Au5Ba4Ge3 (Cm) by r2SCAN => lattice parameter a 12.05 Å, lattice constant b 4.674 Å, c 11.70 Å
Cu2NbZrSi4 (P4mm), neutral Cu_Si (next to 4 Cu and 4 Zr), 32-atom supercell by PBEsol => density of states within about 0.4 eV of the Fermi energy 0.352 states/eV per atom
L21 Co2MnSi by PBEsol+DMFT => largest local d moment surviving at long times in the paramagnet 3.304 μ_B, largest unscreened (instantaneous) d-shell local moment 3.502 μ_B
Pb5STe4(11-20) surface (R-3m), 6.7-Å-thick slab by PBEsol (remark: doubtful) => work function 4.40 eV